compound & system & functional & remark & Arrhenius E$_{a}$ of the reaction from the adsorbed state at 250 °C [eV] & log10 of the rate constant from the adsorbed state in s⁻¹ at 250 °C & log10(k$_{rev}$/s⁻¹) at 250 °C & log10 of the reaction probability per surface collision at 250 °C \\
\hline
amorphous SiO$_{2}$ with 4.1 OH/nm² & reaction Ru(acac)2(CO)2 → Ru(acac)2(CO)* + CO (Ru(acac)2(CO)2 = bis(acetylacetonato)dicarbonylruthenium) at a full inhibitor layer of (dimethylamino)trimethylsilane (bound by SiMe3(NMe2) + H* → SiC3H9* + C2H7N; 2.8 per nm²), cell footprint 1.45 nm², gas pressure set to 10 Pa & transition-state theory on HSE06-D3(BJ)//r2SCAN+rVV10 & not checked against measurements; a higher saddle may lie on the way; from a constrained structure, not a true saddle; one patch of a glass that a learned potential made; the slab has a lower form; with estimated vibrations & 3.06 & -18.4 & 10.7 & -29.6 \\